Formula; Symmetry; System; Functional; Result
Sr3Cu2Ge3; #63; -; r2SCAN meta-GGA; "Drude plasma frequency calculated with r2SCAN 2.53 eV; ρ(300 K) for 8 nm × 8 nm wire from r2SCAN 50.0 uOhm cm; electrical resistivity due to phonon scattering at 77 K, calculated with Ziman's formula and the r2SCAN functional 16.82 uOhm cm; τ_Drude (300 K, r2SCAN) 8.8 fs; temperature coefficient of the phonon-limited resistivity at 300 K in r2SCAN 0.349 % per K; resistivity anisotropy ρ_max/ρ_min 7.73"
CdSnAsP; #24; gap: HSE06, wavelength: 589, thickness: 500; r²SCAN with spin-orbit coupling, by independent particles and with the shift to HSE06's gap; "difference in optical absorption threshold between polarizations including spin-orbit interaction 0.03 eV; maximum theoretical photovoltaic efficiency of a 500 nm thick absorber layer including spin-orbit coupling 22.1 %; independent-particle electronic dielectric constant ε∞ with SOC 11.50"